LDA gives AuLiS (Cmcm, #63) a compression modulus of 35 GPa.
GGA-PBEsol predicts that Mo2VC2 (R-3m) has a compression modulus of 300 GPa.
HSE gives AlHfInNb (P4mm, #99) a compression modulus of 127 GPa.
MACE-MPA-0+D3(BJ) (machine-learned potential) predicts that Cu2LaO4Sc (P-3m1, #164) has a compression modulus of 118 GPa.